DFT results

## Ag3CrO4 in C2
r2SCAN results
remark: the magnetic order is undecided
maximum local magnetic moment: 0.76 μ_B
μ0M: 0.10 T